Simulation summary

Q: What does ωB97X-V give for the reactant complex of the gas-phase ligand exchange MoO2(acac)2 + BCl3 → MoO2(acac)Cl + BCl2OC(CH3)(CHC(CH3)(O)) (singlet; acac: acetylacetonate)?
A: The interatomic distance R(Mo-O) for the bond cleaved during the reaction is 1.94 Å, the Mayer bond order (MBO) of the Mo–O bond cleaved during the reaction is 1.18, the interatomic distance R(B-Cl) for the bond cleaved during the reaction is 1.85 Å, the Mayer bond order (MBO) of the B–Cl bond cleaved during the reaction is 1.08, the Mo–Cl distance (bond formed in the reaction) is 3.87 Å and the MBO of the Mo–Cl bond that forms in the reaction is 0.04.

Task: estimate the r2SCAN meta-GGA result for a Ga atom (bonded to 5 O; 3.75 Å from the defect) at an O vacancy (charge 0; the missing O was bonded to 2 In and 2 Ga; nearest metals Ga at 1.3 Å, In at 1.9 Å, In at 2.2 Å, Ga at 2.6 Å and Ga at 3.6 Å) in In-Ga-O in the amorphous phase (In:Ga at. ratio 1:1) (remark: such values missed their lab check; a learned potential made the glass).
Answer: ⁷¹Ga NMR quadrupolar coupling parameter C_Q -16.3 MHz and electric field gradient asymmetry parameter 0.80

Q: What does r²SCAN molecular dynamics give for the recoil ejection of Cl from the surface of aminated monoclinic HfO2(001), with 3.8 bridging NH2 and 3.8 bridging OH per nm², then modified (added HCl: 5.7 per nm²) (kick along the outward normal to the Cl atom, which has no covalent bonds to the surface and lies 0.08 Å below the highest atom, 1.06 nm² cell at 0 K) (remark: not checked against measurements)?
A: The outward kinetic energy of the emitted chlorine atom far from the surface, estimated for a recoil of 7.684 eV is 1.26 eV.

Task: estimate the optB86b-vdW result for a bilayer of ZrSSe (S-Zr-Se from the bottom) in AbC BcA stacking (sites lettered from the bottom, anions in capitals) (remark: not checked against measurements; sensitive to the choice of valence shells).
Answer: E$_{rel}$ (reference: AbC AbC stacking) 30.49 meV per unit cell and perpendicular distance between facing atomic planes of neighbouring layers 3.120 Å

Task: estimate the r²SCAN + transition-state theory result for V_O in a-In-Ga-O (In:Ga = 3:1) (180-atom model no. 6) (remark: a learned potential made the glass; not checked against measurements; corrected for the glass's own relaxation).
Answer: log D (base 10, D in cm²/s) at 200 °C with E$_F$ pinned at the CBM and trapping in the 0 charge state -14.6

Q: What does r²SCAN+rVV10 give for the ligand transfer O* + SiF4 → O-SiF3* + F*, which hands F to a top Mg atom (originally bonded to 5 O) on clean MgO(100) slab (1.41 nm² supercell) (remark: the saddle covers only a later part of the step; the saddle may be that of another motion)?
A: The Bader charge of the reacting Mg at the TS is 1.76 e, the Bader charge of the reacting O at the TS is -1.73 e, the Bader charge of the reacting Si at the TS is 3.36 e and the Bader charge of the reacting F at the TS is -0.91 e.

Task: estimate the B3LYP-D4/C-PCM result for the rupture of the Si–N linkage of Si(OH)$_2$F-NHSiH$_3$, a molecular model of silicon nitride, by HF together with HCl in aqueous medium (associative mechanism, 3 additional explicit waters, preformed etchant complex at 1 mol/L) (remark: this method missed its lab check; ωB97M-V's Si-N barriers are far below those from measured etch rates).
Answer: G(top) − G(bottom) at 25 °C for the two points that set the ωB97M-V barrier 30.4 kJ/mol

Q: What does r²SCAN+rVV10 give for a dangling bond on twofold Hf-coordinated O with H added near the interface between amorphous HfO$_2$ and a WS$_2$ monolayer (z = 1.2 Å into amorphous HfO$_2$, with z = 0 at interface 2) (remark: one site in one model; shallow levels aren't counted; a lower structure may be missing)?
A: The most stable charge state from VBM to CBM of ML WS$_2$ is 0.00 e.